{"compound": "Ac2MgS4", "space_group": "#40", "method": "DFT (r2SCAN)", "density [g/cm³]": 5.35, "energy above competing phases [meV/atom]": 115, "cohesive energy [eV/atom]": 5.12}
{"compound": "Ni3In2", "space_group": "#194", "method": "DFT (r2SCAN)", "density [g/cm³]": 8.93, "energy above competing phases [meV/atom]": 27, "cohesive energy [eV/atom]": 3.90, "states at Fermi level [per eV per atom]": 0.44}